DFT results

Y2MgSe4 (space group Fd-3m), point defect Zr_Y, in the growth that favours it most by r²SCAN+rVV10 with HSE06 band edges (remark: further charges may be stable) => formation energy with Fermi level at valence band top (charge +1) -1.39 eV, formation energy with Fermi level at valence band top (charge 0) 0.33 eV
Mg2Ir5GaB2 (space group P4/mbm), neutral point defect V_B, B-rich by r2SCAN meta-GGA => unrelaxed formation energy 2.38 eV, change of net moment 0.0 μB
(11-1) Ba19In9N9 surface (space group C2/m), Ba termination above BaIn, Ba and In by r²SCAN+rVV10 => outer atoms move out from slab middle (Ba) 0.02 Å
WSe2 (space group P-6m2) by HSE06 hybrid DFT => computed layer band gap 2.04 eV